Computed values

transition-state theory on RPBE//r²SCAN+rVV10 predicts that the etch step SF6(g) → 2 F (each on 1 Si) + SF4 (on 1 Ge), where the SF4 is held only through its F, with no bond from its S to the surface (SF6 breaking its S-F bond) on bare Si0.5Ge0.5(100) in the p(2×2) buckled-dimer reconstruction (1.22 nm² surface cell) (remark: not checked against measurements; one random arrangement of the alloy) has a log10 of the elementary-step rate per free surface site in s⁻¹ from the gas at p = 1 Torr and T = 25 °C of -5.6, a log10 of the elementary-step rate per free surface site in s⁻¹ from the gas at p = 1 Torr and T = 250 °C of -1.8 and a log10 of the elementary-step rate per free surface site in s⁻¹ from the gas at p = 1 Torr and T = 600 °C of 0.4. transition-state theory on r²SCAN+rVV10 gives the etch step (*Ge)GeH2Cl + H2O(g) → *GeH + GeH2Cl(OH)(g) (H2O breaking the last Ge-Ge back bond) on H-terminated Ge(111) (one H per surface Ge atom) (1.25 nm² surface cell) (remark: this method missed its lab check on barriers) a log10 of the elementary-step rate per free surface site in s⁻¹ from the gas at p = 1 Torr and T = 25 °C of -21.4, a log10 of the elementary-step rate per free surface site in s⁻¹ from the gas at p = 1 Torr and T = 250 °C of -11.4, a log10 of the elementary-step rate per free surface site in s⁻¹ from the gas at p = 1 Torr and T = 600 °C of -6.0, a log10 of the rate constant in s⁻¹ for reaction from the adsorbed state at 25 °C of -15.7 and a log10 of the rate constant in s⁻¹ for reaction from the adsorbed state at 250 °C of -4.5.